First-principles data

At the r²SCAN+rVV10 level, an AuI(001)/Sb₂Te₃(0001) junction shows an ideal work of separation (W_sep) of 0.21 J/m², a minimum atom–atom distance between film and substrate of 3.75 angstrom and an interface dipole of -0.07 eV.
At the r²SCAN+rVV10 level, a Si(100)/ZnSiAs₂(100) junction, fit 2 shows an ideal work of adhesion of 1.60 J/m², a d_min across the interface of 2.39 angstrom and an interface dipole of -0.48 eV.
According to r²SCAN+rVV10, a Ti₂C(100)/Nb(110) junction has an ideal work of separation (W_sep) of 3.62 J/m², a minimum atom–atom distance between film and substrate of 2.19 angstrom and a contact potential across the interface of -0.86 eV.
At the r²SCAN+rVV10 level, a SrAg₅(0001)/WSe₂(0001) junction (remark: this method failed a lab check: work of separation) shows an ideal work of separation (W_sep) of 0.73 J/m².
At the r²SCAN+rVV10 level, Pnma GdGaO3(100) on F-43m ZnTe(110) shows an ideal work of separation (W_sep) of 0.49 J/m², a minimum atom–atom distance between film and substrate of 2.00 angstrom and an interface dipole of -0.69 eV.
At the r²SCAN+rVV10 level, a MgB₂(101̄1)/Y₂O₃(110) junction (remark: this method failed a lab check: work of separation) shows an ideal work of separation (W_sep) of 1.31 J/m².
According to r²SCAN+rVV10, NiAl(110)/Y-terminated YB₂(112̄1) has a separation work of 1.61 J/m², a W_ad (capped at 2γ_metal) of 1.61 J/m², a wetting angle of 101 degrees and an interface spacing of 2.37 angstrom.
At the r²SCAN+rVV10 level, P-3m1 HfS2(0001) on P6322 SrTa4O11(11-20) shows an ideal work of separation (W_sep) of 0.39 J/m² and a minimum atom–atom distance between film and substrate of 2.71 angstrom.
At the r²SCAN+rVV10 level, a SnF₄(001)/Ga₂AsP(001) [zincblende (100)] junction shows an ideal work of separation (W_sep) of 0.57 J/m², a minimum atom–atom distance between film and substrate of 2.08 angstrom and an interface dipole of 1.77 eV.
At the r²SCAN+rVV10 level, a ZrSi₂(001)/CuInTe₂(110) junction (remark: this method failed a lab check: work of separation) shows an ideal work of separation (W_sep) of 1.02 J/m².
At the r²SCAN+rVV10 level, an InSiTe₃(0001)/CaO₂H₂(0001) junction shows an ideal work of separation (W_sep) of 0.21 J/m², a minimum atom–atom distance between film and substrate of 2.60 angstrom and an interface dipole of 0.20 eV.
At the r²SCAN+rVV10 level, a V₃Sb(110)/RhTe(101̄0) junction shows an ideal work of separation (W_sep) of 4.13 J/m², a minimum atom–atom distance between film and substrate of 2.44 angstrom and a contact potential across the interface of -0.93 eV.